DFT results

With PBEsol on HSE06 geometries, we obtain for a gold-on-gallium substitution (AuGa) in zinc-blende GaP (charge -1, spin 1/2, about Cs symmetry, nucleus: P with 4 Ga at 2.35 to 2.37 Å, 3.84 Å from the atom with the most spin) (remark: the isotropic part lacks core polarization; in a test radical the isotropic part was over 25% off the all-electron value) a ³¹P isotropic hyperfine interaction a$_{iso}$ of 16.9 MHz and a ³¹P anisotropic hyperfine coupling constant b (A∥ = a + 2b) of 7.33 MHz.